{"compound": "cubic Ba₂ZnSeO₆", "space_group": "#225", "method": "PET-OMat-S (machine-learned potential)", "remark": "without LO-TO splitting", "highest zone-center phonon frequency [cm-1]": 582}
{"compound": "orthorhombic NbCu₂CoAl₂", "space_group": "#51", "system": "+2% strain applied along the [010] axis", "method": "PET-MAD-S 1.6 (machine-learned potential)", "volume [Å³/atom]": 13.1}
{"compound": "tetragonal Pb₂TiTaO₆", "space_group": "#123", "method": "DFT (PBEsol)", "formation energy [eV/atom]": -2.31}
{"compound": "D019 V₃Sn", "system": "ε_biax = -1.5% in the (0001) plane", "method": "MS2", "density of states within about 0.2 eV of the Fermi level [states/eV per atom]": 1.147}